Simulation summary

We ran r²SCAN+rVV10 on Sr₂Mg₆Sn₃ (No. 189) and found that its density of states within about 0.4 eV of the Fermi level is 0.295 states/eV per atom.
When a neutral C vacancy (site 3 of 3) in TiTaNb2C3 (R3m) (28-atom cell, from the pure elements) is calculated with HSE (remark: doubtful: it includes the strain energy of another functional's geometry), the formation energy is 0.39 eV.
We ran HSE06+D3(BJ) on a nanosheet of InSb₂Te₄ (No. 166) (2 layers) and found that its work function is 4.59 eV.
We ran DD-RSH-CAM on a neutral zinc monovacancy (site 3 of 3) in ScZn₃GaO₆ (No. 160) (33-atom cell) and found that its computed gap between filled and empty levels is 2.305 eV, its net spin moment of the cell is 2 μB and its largest spin moment on one atom is 0.829 μB.
When an arsenic dopant on an antimony site (site 1 of 3) in Sr₂Ni₃AuSb₄ (No. 21) (1 in 12) is calculated with MS-B86bl (remark: doubtful: it includes the strain energy of another functional's geometry), the substitution energy is -0.12 eV.
When Ag substituting for Ru in YRuGa5 (P4/mmm) (1 in 4) is calculated with HSE, the density of states within about 0.4 eV of the Fermi level is 0.258 states/eV per atom.
We ran LDA on MgCd3Hg3Te7 (Cm) and found that its computed gap between filled and empty levels is 0.000 eV.
When the (110) surface of Ta2WC3 (I4/mmm) (8.8 Å film) is calculated with GGA-PBEsol, the density of states within about 0.2 eV of the Fermi level is 0.451 states/eV per atom.